According to HSE06, Zn on Al's site next to Zn on Al's site in wurtzite AlN in P63mc (charge 0, spin 1, about Cs symmetry, nucleus: Al with 4 N at 1.87 to 1.90 Å, 2.91 Å from the atom with the most spin) (remark: sensitive to the k-mesh; the isotropic part lacks core polarization) has a ²⁷Al Fermi contact coupling A_iso of -10.8 MHz and an axial part b of the aluminum-27 hyperfine interaction (A∥ = A_iso + 2b) of 0.44 MHz. According to DD-PBE0 on HSE06 geometries, a N_O-Vac_Al pair in theta-Al2O3 (charge +3, spin 1/2, on the Al site with 4 O at a mean 1.77 Å and the O site with 3 Al at a mean 1.83 Å, about Cs symmetry, nucleus: Al with 6 O at 1.82 to 2.17 Å, 3.08 Å from the atom with the most spin) (remark: the isotropic part lacks core polarization) has a ²⁷Al Fermi contact coupling A_iso of 4.41 MHz and an axial part b of the aluminum-27 hyperfine interaction (A∥ = A_iso + 2b) of 1.08 MHz.